Simulation summary

Crystal  Space group  System  Theory  Doped-site bond distance d<sub>avg</sub>, averaged over the 20 nearest neighbours [Å]  ΔV<sub>atom</sub>/V<sub>atom</sub> [%]
tetragonal Ti<sub>2</sub>CuH<sub>2</sub>  I4/mmm, no. 139  Ni<sub>Cu</sub> center, 1 in 5  r2SCAN  2.903  -0.803